{"compound": "cubic ScY6Te8", "space_group": "No. 225", "method": "r²SCAN+rVV10", "volume [Å³ per atom]": 30.3}
{"compound": "Ba2CuAg3Sb4", "space_group": "P-4m2", "method": "r²SCAN+rVV10", "interband ε2 (3 eV)": 14, "interband ε2 (5 eV)": 7.6}
{"compound": "monoclinic MnF2·2H2O", "space_group": "No. 12", "method": "r²SCAN+U+rVV10", "magnetic moment [μB per atom]": 0.00}
{"compound": "tetragonal Al3Pt12Nb", "space_group": "No. 123", "method": "r²SCAN", "volume [Å³ per atom]": 15.0}
{"compound": "Ba2AuIn", "space_group": "P21/m", "method": "r²SCAN", "states at the Fermi level [per eV per atom]": 0.34}
{"compound": "rhombohedral TiMnO3", "space_group": "No. 161", "method": "r²SCAN+SOC", "magnetic anisotropy constant [MJ/m³]": -0.081, "magnetic anisotropy energy [meV per magnetic atom]": -0.027}
{"compound": "orthorhombic ZnSc4S2", "space_group": "No. 63", "method": "r²SCAN", "shear modulus [GPa]": 45.7, "Young's modulus [GPa]": 117, "Poisson ratio": 0.28, "density [g/cm³]": 3.75, "hydrostatic bulk modulus [GPa]": 88.0, "universal anisotropy index": 1.0}
{"compound": "hexagonal Ir12Ca2Si7", "space_group": "No. 174", "method": "r²SCAN", "nearest neighbours (Ir–Si) [Å]": 2.28, "nearest neighbours (Ca–Si) [Å]": 3.00}
{"compound": "RbWOBr4", "space_group": "C2/m", "method": "r²SCAN+U+rVV10", "elastic constant (C44) [GPa]": 19.4, "elastic constant (C55) [GPa]": 8.6, "elastic constant (C66) [GPa]": 12.3, "elastic constant (C15) [GPa]": -2.7, "elastic constant (C25) [GPa]": -1.3, "elastic constant (C35) [GPa]": -1.3}
{"compound": "TiNb2Ga", "space_group": "P4/mmm", "method": "r²SCAN", "absorption of a small sphere in water (400 to 700 nm) [μm²/μm³]": 11, "absorption of a small sphere in water (700 to 1350 nm) [μm²/μm³]": 4.0}
{"compound": "orthorhombic CuCeFrS3", "space_group": "No. 63", "method": "r²SCAN+rVV10", "electrons per atom (filled shells, Ce 5d)": 2.2, "electrons per atom (filled shells, Ce 4f)": 1.0, "band centre from the valence band top (filled shells, Ce 4f) [eV]": -0.97, "electrons per atom (filled shells, Cu 3d)": 9.7, "band centre from the valence band top (filled shells, Cu 3d) [eV]": -1.80, "electrons per atom (filled shells, S 3p)": 4.7}
{"compound": "monoclinic BiHoBr6", "space_group": "No. 5", "method": "r²SCAN+rVV10", "formation energy [eV per atom]": -1.47}
{"compound": "tetragonal Pt4PdSc5", "space_group": "No. 123", "method": "r²SCAN", "nearest neighbours (Sc–Pt) [Å]": 2.83, "nearest neighbours (Sc–Pd) [Å]": 2.86}
{"compound": "pyrochlore Mn2Gd2O7", "method": "r²SCAN+U", "quadrupole coupling size (Mn) [MHz]": 18.1, "highest NQR line (Mn) [MHz]": 5.44}
{"compound": "monoclinic GaCuLaCaO5", "space_group": "No. 8", "method": "HSE06", "sizes of the largest moments within atomic spheres (Cu) [μB]": 0.68}
{"compound": "tetragonal NiCaPN", "space_group": "No. 129", "method": "r²SCAN", "field gradient Vzz (Ca) [×10²¹ V/m²]": 0.05, "field gradient's asymmetry (Ca)": 0.00, "quadrupole coupling size (Ca) [MHz]": 0.049, "highest NQR line (Ca) [MHz]": 0.010, "field gradient Vzz (Ni) [×10²¹ V/m²]": -1.49, "field gradient's asymmetry (Ni)": 0.00}